Simulation summary

monoclinic In1 N4 Sc1 Y2 (C2/m) by GGA-PBE -> shortest distance from N to its first shell of neighbours 2.321 Å, longest distance from N to its first shell of neighbours 2.439 Å
monoclinic Ge1 N8 Si5 (Pm) by GGA-PBEsol -> shortest distance from N to its first shell of neighbours 1.724 Å, longest distance from N to its first shell of neighbours 1.844 Å
monoclinic Al3 Ga1 In2 N6 (Cm) by GGA-PBEsol -> shortest distance from N to its first shell of neighbours 1.882 Å, longest distance from N to its first shell of neighbours 2.160 Å
monoclinic N2 Nb1 P1 Ta2 (Pm) by r²SCAN -> shortest distance from N to its first shell of neighbours 2.039 Å, longest distance from N to its first shell of neighbours 2.220 Å
monoclinic Al1 N3 Sc2 (C2/m) by GGA-PBEsol -> shortest distance from N to its first shell of neighbours 2.086 Å, longest distance from N to its first shell of neighbours 2.243 Å
monoclinic Ga1 N6 Sc4 Y1 (Cm) by r²SCAN -> shortest distance from N to its first shell of neighbours 2.146 Å, longest distance from N to its first shell of neighbours 2.574 Å
monoclinic In3 N6 Sc1 Y2 (C2) by r²SCAN -> shortest distance from N to its first shell of neighbours 2.282 Å, longest distance from N to its first shell of neighbours 2.455 Å
monoclinic Bi1 N4 Nb1 Zn2 (Pm), +1.5% equibiaxial strain in (010) by GGA-PBEsol (remark: doubtful) -> shortest distance from N to its first shell of neighbours 1.812 Å
monoclinic C2 N2 Nb1 Ti5 (C2) by r²SCAN -> shortest distance from N to its first shell of neighbours 2.089 Å, longest distance from N to its first shell of neighbours 2.147 Å
monoclinic C1 N2 Nb2 Ta1 (C2) by LDA -> shortest distance from N to its first shell of neighbours 2.208 Å, longest distance from N to its first shell of neighbours 2.221 Å
monoclinic N7 Ti4 V3 (C2/m) by r²SCAN -> shortest distance from N to its first shell of neighbours 2.016 Å, longest distance from N to its first shell of neighbours 2.192 Å
monoclinic Al1 Ga2 In2 N6 Sc1 (Cm) by GGA-PBEsol -> shortest distance from N to its first shell of neighbours 1.884 Å, longest distance from N to its first shell of neighbours 2.208 Å
monoclinic Al1 In1 N4 Sc2 (C2/m) by GGA-PBE -> shortest distance from N to its first shell of neighbours 2.151 Å, longest distance from N to its first shell of neighbours 2.328 Å
C2SiN4 (Cc) by GGA-PBE -> shortest distance from N to its first shell of neighbours 1.302 Å, longest distance from N to its first shell of neighbours 1.568 Å
monoclinic N8 Nb5 Ta3 (Pm) by GGA-PBEsol -> shortest distance from N to its first shell of neighbours 2.178 Å, longest distance from N to its first shell of neighbours 2.215 Å
monoclinic Mo5 N6 Ta1 (C2/m) by GGA-PBEsol -> shortest distance from N to its first shell of neighbours 2.142 Å, longest distance from N to its first shell of neighbours 2.211 Å